First-principles data

rev-vdW-DF2 run on CH2C(CH)O* → CH2C(C)O* + H* on Ru(0001) (remark: not checked against measurements) finished: reaction energy (each species adsorbed separately) = -0.27 eV
optB88-vdW//rev-vdW-DF2 run on reaction Al(N(CH3)2)(CH3)* → Al(CH3)* + N(CH3)2* on Mo(110) (remark: this method puts whole depositions too far uphill) finished: reaction energy (each species adsorbed separately) = -0.19 eV
ωB97M-V//r2SCAN+rVV10 run on non-crystalline SiO2 with 4.1 surface OH groups per square nanometer, reaction C4H10O3P* + H* → C4H10 + HO3P* at a full inhibitor layer of butylphosphonic acid (bound by BuPO3H2 + OH* → PC4H10O3* + H2O; 3.4 per nm²), supercell area of 1.45 nm² (remark: r2SCAN+rVV10 missed its lab check on layers' densities and losses; one patch of a glass that a learned potential made; other bonds change too; the slab has a lower form) finished: reaction energy (to the adsorbed products) = 2.51 eV, reaction energy (to the separated products) = 3.07 eV, desorption energy of the gaseous product = 0.57 eV